r2SCAN gives VCo4Ga3 (No. 123) (remark: doubtful: it includes the strain energy of another functional's geometry) a ΔEf of -0.20 eV atom⁻¹.
r2SCAN predicts that Zr2CuAu3 (P4mm) has a volume per atom of 18.0 Å³ per atom.
HSE06 gives ordered In0.5Al0.5P0.5Sb0.5 (No. 156) a theoretical VBM–CBM gap of 0.59 eV.
HSE06+D3 gives C6H3I3 (No. 19) (P = 1.5 GPa) a longest center-to-vertex distance in the C coordination polyhedron of 1.388 angstrom and a (V − V0)/V0 of -14.10 %.